First-principles data

According to r2SCAN, Os at infinite dilution in Fe2Co5 (C2/m, No. 12) has an Os solution enthalpy of 0.74 eV, a solution enthalpy ΔH_sol of Os at the solid solubility limit of 0.74 eV and a V(cell with one Os solute) − V(pristine cell) of 4.2 Å^3.

According to r2SCAN, Os at infinite dilution in Fe3Ir2 (C2/m, No. 12) has an Os solution enthalpy of 0.36 eV, a solution enthalpy ΔH_sol of Os at the solid solubility limit of 0.36 eV and a V(cell with one Os solute) − V(pristine cell) of 2.4 Å^3.

According to r2SCAN, a dilute Os solute in Hf4ZrN5 (I4/m) has an Os solution enthalpy of 3.58 eV, a solution enthalpy ΔH_sol of Os at the solid solubility limit of 3.58 eV and a V(cell with one Os solute) − V(pristine cell) of -3.8 Å^3.

At the r2SCAN level, Os at infinite dilution in Ti4MoC5 (R-3m, No. 166) shows an Os solution enthalpy of 1.41 eV, a solution enthalpy ΔH_sol of Os at the solid solubility limit of 1.41 eV and a V(cell with one Os solute) − V(pristine cell) of -1.6 Å^3.

At the r2SCAN level, Os at infinite dilution in Hf2GaN (P63/mmc, No. 194) shows an Os solution enthalpy of 0.42 eV, a solution enthalpy ΔH_sol of Os at the solid solubility limit of 1.33 eV and a V(cell with one Os solute) − V(pristine cell) of -0.6 Å^3.